Computed values

DFT-LDA gives Nb5Mo [Cmmm, No. 65] (-3.6% uniaxial strain parallel to [010]) (remark: doubtful) an energy relative to the unstrained cell of 4.362 meV/atom.
GGA-PBEsol gives Y2AlInO6 [Cm] (-2% biaxial strain in the (100) plane) an energy relative to the unstrained cell of 8.888 meV/atom and a mean in-plane stress, positive in tension of -5.714 GPa.
r2SCAN meta-GGA gives ZnTeO4 [P2/c, No. 13] ((010) in-plane biaxial strain of +3.6%, no out-of-plane cell relaxation) an energy relative to the unstrained cell of 30.80 meV/atom and a mean in-plane stress, positive in tension of 11.20 GPa.
GGA-PBEsol predicts that InGaPAs [P3m1, No. 156] (ε_biax = +1.6% in the (10-10) plane) has an energy relative to the unstrained cell of 4.614 meV/atom and a mean in-plane stress, positive in tension of 1.973 GPa.
optB88-vdW predicts that CaHOF [R3m, No. 160] (ε_biax = +0.8% in the (0001) plane) has an energy relative to the unstrained cell of 0.597 meV/atom and a mean in-plane stress, positive in tension of 0.984 GPa.
PET-MAD-S 1.6 (machine-learned potential) predicts that ThCr2Si2-type LaNi2As2 (ε_biax = +0.75% in the (001) plane) has an energy relative to the unstrained cell of 0.803 meV/atom and a mean in-plane stress, positive in tension of 0.989 GPa.
GGA-PBEsol predicts that La2AgAuIn2Ga4 [C2] (+1.6% biaxial strain in the (001) plane) (remark: doubtful) has an energy relative to the unstrained cell of 5.160 meV/atom.
GGA-PBEsol gives YScV2O8 [I-4, No. 82] ((001) in-plane biaxial strain of +1.5%, no out-of-plane cell relaxation) an energy relative to the unstrained cell of 5.939 meV/atom and a mean in-plane stress, positive in tension of 5.563 GPa.
r2SCAN meta-GGA gives K3RbGe2As4 [Cm, No. 8] (-1% uniaxial strain parallel to [100]) an energy relative to the unstrained cell of 0.324 meV/atom and a uniaxial stress, positive in tension of -0.324 GPa.
r2SCAN+rVV10 gives HfTi2Te6 [P-31m, No. 162] (ε_biax = -2% in the (0001) plane) (remark: doubtful) an energy relative to the unstrained cell of 6.588 meV/atom.
GGA-PBEsol predicts that CuCd2GaSe4 [I-4] (-1.2% biaxial strain in the (110) plane) has an energy relative to the unstrained cell of 2.135 meV/atom and a mean in-plane stress, positive in tension of -1.161 GPa.
r2SCAN meta-GGA gives PbTe [P63/mmc, No. 194] (ε_biax = -1.2% in the (11-20) plane) an energy relative to the unstrained cell of 2.107 meV/atom and a mean in-plane stress, positive in tension of -0.790 GPa.
GFN1-xTB (tight binding) gives TiO2-II [Pbcn, No. 60] (+2.4% uniaxial strain parallel to [010]) an energy relative to the unstrained cell of 2.611 meV/atom and a uniaxial stress, positive in tension of 3.777 GPa.
PET-OMAD-S (machine-learned potential) predicts that Sn3Si5GeC3 [Cm, No. 8] (ε_biax = -3% in the (001) plane) has an energy relative to the unstrained cell of 23.54 meV/atom and a mean in-plane stress, positive in tension of -7.290 GPa.
PET-OMat-S (machine-learned potential) predicts that SiC [C2/m] (-1.2% uniaxial strain along [100]) has an energy relative to the unstrained cell of 1.860 meV/atom and a uniaxial stress, positive in tension of -4.498 GPa.
r2SCAN meta-GGA gives GaAl4N5 [Imm2, No. 44] (+0.5% uniaxial strain parallel to [100]) an energy relative to the unstrained cell of 0.202 meV/atom and a uniaxial stress, positive in tension of 1.661 GPa.